compound; space group; system; theory; remark; result
In1 La1 Ni2(100); Pmma, no. 51; LaNiIn termination above Ni; r2SCAN meta-GGA; -; vacuum work function 3.13 eV
Cd3 S2 Te1; Fdd2, no. 43; sulfur self-interstitial (S_i); r²SCAN+rVV10 with HSE06 band edges; -; "zero-phonon line for electron capture in charge state +1 1.47 eV; lattice reorganization energy λ (e⁻ capture, initial q = +1) 0.27 eV; average phonon energy for electron capture in charge state +1 29 meV; classical CC-diagram barrier to nonradiative electron trapping by a defect of charge +1 1.32 eV; photoluminescence peak energy for radiative recombination of a conduction-band electron with the defect in charge state +1 1.20 eV; emission FWHM at 300 K for electron capture in charge state +1 0.29 eV"
orthorhombic perovskite EuNbO3(110); -; Nb termination above O; r2SCAN meta-GGA; -; vacuum work function 3.11 eV
As4 Ga4 Hg1 S1(11-20); R3m, no. 160; As4 Ga4 Hg1 S1 termination above As4 Ga4 Hg1 S1, from the bulk band edges; HSE06 hybrid DFT; -; E_vac − E_VBM 5.43 eV
BeGeN2; Pna21; Li on Be's site; r²SCAN with HSE06 band edges; further charges may be stable; "zero-phonon line for electron capture in charge state 0 4.29 eV; lattice reorganization energy λ (e⁻ capture, initial q = 0) 0.66 eV; average phonon energy for electron capture in charge state 0 78 meV; lower limit of the Huang-Rhys parameter for electron capture at q = 0 8.5; classical CC-diagram barrier to nonradiative electron trapping by a defect of charge 0 4.98 eV; photoluminescence peak energy for radiative recombination of a conduction-band electron with the defect in charge state 0 3.63 eV"
ordered Ga0.25Al0.75N; Cm, no. 8; magnesium dopant on an aluminum site (Mg_Al), at (0.75, 0, 0.08), Wyckoff 2a; r²SCAN with HSE06 band edges; further charges may be stable; "unpaired-electron count n_unp at a net charge of 0 1; unpaired-electron count n_unp at a net charge of -1 0.00"
Ge1 In2 S4; Pnma, no. 62; vacancy on the indium sublattice (V_In), 4c site at fractional coordinates (0.12, 0.25, 0.64), growth optimized for forming this defect; r²SCAN with HSE06 band edges; -; defect formation energy E^f for a mid-gap Fermi level 1.60 eV
Eu1 Rh1 Si3(101); I4mm, no. 107; half a plane of Eu termination above Si; r2SCAN meta-GGA; -; "average surface formation energy 1.36 J/m²; mean direction-averaged surface stress (tensile positive) 1.6 N/m"
hafnium dioxide; -; calcium hopping between interstitial positions, polar orthorhombic, doubly positive; RPA+ on HSE06's orbitals; "r2SCAN's barrier changed by +0.47 eV from the smaller supercell to the larger, so it may not be converged in the cell's size; r2SCAN's value in the smaller cell, where this and the later corrections are taken, differs from the larger cell's by 0.48 eV; this method missed its lab check"; migration barrier along [0 0 1] 2.25 eV
YSnF7; P21/c; S on F's site, site 4e at 0.02 0.74 0.95; r²SCAN with HSE06 band edges; further charges may be stable; "(3+/2+) CTL above the VBM 1.75 eV; (3+/2+) CTL below the CBM 5.91 eV; (2+/+) CTL above the VBM 2.84 eV; (2+/+) CTL below the CBM 4.83 eV; (+/0) CTL above the VBM 3.23 eV; (+/0) CTL below the CBM 4.44 eV"
beta-trisilicon tetranitride; -; boron-titanium pair (B_Si–Ti_Si); r2SCAN meta-GGA; -; "(0/-) CTL above the VBM 0.32 eV; (-/2-) CTL above the VBM 3.68 eV"
Cr1 Cu1 F7 Na2(110); Pnma, no. 62; half a plane of F termination above F, F, 2 F, 2 F, Na4Cu2Cr2, 2 F, 2 F, F, F and 2 F, from the bulk band edges; r²SCAN+U; -; E_vac − E_VBM 6.70 eV